DFT results

SnHfGe2O8 (#3) by DFT-PBEsol => excess enthalpy over a mechanical mixture of P2 SnGe3O8 and P2 SnHf3O8 38.13 meV atom⁻¹